Within r²SCAN+D4, ordered Cd0.75Hg0.25S0.5Te0.5 (R3m, #160) is found to have a computed HOMO-LUMO gap of 0.094 eV.